Sn3SiGe5C9 [P31m] (+2% biaxial strain in the (0001) plane) was studied in PBEsol, where its strain normal to the (0001) plane equals -0.581 %. Within PBE+D3(BJ), rhombohedral ZrHf2S6 [R-3] (+1% biaxial strain in the (0001) plane) is found to have a strain normal to the (0001) plane of -0.400 %. Within PBEsol, 27R-SiC [R3m] (-0.5% biaxial strain in the (0001) plane) is found to have a strain normal to the (0001) plane of 0.106 %. Si6GeC5 [P31m] (-2% biaxial strain in the (0001) plane) was studied in PBE, where its strain normal to the (0001) plane equals 0.448 %. Within PBE+D3(BJ), trigonal SnWS3Se [P3m1] (-1% biaxial strain in the (0001) plane) is found to have a strain normal to the (0001) plane of 0.653 %. Within PBE+D3(BJ), rhombohedral InSbSe2Te [R3m] (-2% biaxial strain in the (0001) plane) is found to have a strain normal to the (0001) plane of 2.272 %. Within PBE, trigonal AlGa2Sb3 [P3m1] (-0.8% biaxial strain in the (0001) plane) is found to have a strain normal to the (0001) plane of 0.295 %. Hf3Zr2Se10 [P-3m1] (+0.5% biaxial strain in the (0001) plane) was studied in PBE+D3(BJ), where its strain normal to the (0001) plane equals -0.195 %. rhombohedral Bi2Te3 [R-3m] (-1% biaxial strain in the (0001) plane) was studied in PBE+D3(BJ), where its strain normal to the (0001) plane equals 1.060 %. Within PBEsol, ilmenite-type MnGeO3 [R-3] (+0.8% biaxial strain in the (0001) plane) is found to have a strain normal to the (0001) plane of -0.721 %. rhombohedral Ti2Hf2CN3 [R3m] (+2% biaxial strain in the (0001) plane) was studied in PBE, where its strain normal to the (0001) plane equals -1.215 %. Ag2Mg2CO [R3m] (-0.8% biaxial strain in the (0001) plane) was studied in PBEsol, where its strain normal to the (0001) plane equals 0.692 %. trigonal Pt3S4Se2 [P-3m1] (-1.5% biaxial strain in the (0001) plane) was studied in rVV10, where its strain normal to the (0001) plane equals 2.771 %. Within r2SCAN+D3(BJ), trigonal ZrHf2S5Se [P3m1] (+0.75% biaxial strain in the (0001) plane) is found to have a strain normal to the (0001) plane of -0.319 %. rhombohedral AlGa3As2Sb2 [R3m] (+2.25% biaxial strain in the (0001) plane) was studied in PBE, where its strain normal to the (0001) plane equals -1.064 %. Within PBEsol, BaW6O18 [P6mm] (-1.5% biaxial strain in the (0001) plane) is found to have a strain normal to the (0001) plane of 0.168 %. trigonal Cu2NiCo [P3m1] (-1.6% biaxial strain in the (0001) plane) was studied in PBEsol, where its strain normal to the (0001) plane equals 1.017 %. rhombohedral Al2NP [R3m] (+2.4% biaxial strain in the (0001) plane) was studied in PBEsol, where its strain normal to the (0001) plane equals -1.158 %. hexagonal ScRbO2 [P63/mmc] (-4.5% biaxial strain in the (0001) plane) was studied in PBE, where its strain normal to the (0001) plane equals 1.536 %. Within PBEsol, NbW4MoC6 [P-6m2] (-3% biaxial strain in the (0001) plane) is found to have a strain normal to the (0001) plane of 1.237 %. trigonal Zn2HgS3 [P3m1] (-1% biaxial strain in the (0001) plane) was studied in r2SCAN, where its strain normal to the (0001) plane equals 0.675 %. Within PBEsol, β-Ge3N4 [P63/m] (-3.6% biaxial strain in the (0001) plane) is found to have a strain normal to the (0001) plane of 2.027 %. rhombohedral Ni4GeSi3 [R3] (-0.5% biaxial strain in the (0001) plane) was studied in PBEsol, where its strain normal to the (0001) plane equals 0.550 %. Ga5PAs4 [R3m] (+0.5% biaxial strain in the (0001) plane) was studied in PBE, where its strain normal to the (0001) plane equals -0.208 %. Within r2SCAN+D3(BJ), trigonal Ga2TeSe [P3m1] (+1.6% biaxial strain in the (0001) plane) is found to have a strain normal to the (0001) plane of -0.924 %. rhombohedral Al2Hf5C3 [R-3m] (+0.5% biaxial strain in the (0001) plane) was studied in PBE, where its strain normal to the (0001) plane equals -0.263 %. Within PBE, rhombohedral AlGa2ScO6 [R3] (+3% biaxial strain in the (0001) plane) is found to have a strain normal to the (0001) plane of -2.053 %. trigonal In9MgLa2 [P-3m1] (-3% biaxial strain in the (0001) plane) was studied in r2SCAN, where its strain normal to the (0001) plane equals 1.711 %. Within PBE+D3(BJ), Bi6Te5Se [P3m1] (-2% biaxial strain in the (0001) plane) is found to have a strain normal to the (0001) plane of 2.315 %. Within PBEsol, ScAlO3 [R3] (-0.5% biaxial strain in the (0001) plane) is found to have a strain normal to the (0001) plane of 0.391 %. Within PBEsol, α-quartz SiO2 [P3221] (+1% biaxial strain in the (0001) plane) is found to have a strain normal to the (0001) plane of -0.140 %. Within r2SCAN+D3(BJ), trigonal Pt4S3Se5 [P3m1] (-1.2% biaxial strain in the (0001) plane) is found to have a strain normal to the (0001) plane of 2.652 %.